Simulation summary

orthorhombic ZrIrCu (space group Cmcm), P = 20 GPa / r²SCAN / d_max from Zr to its first coordination shell: 3.285 Å / relative volume variation: -8.462 %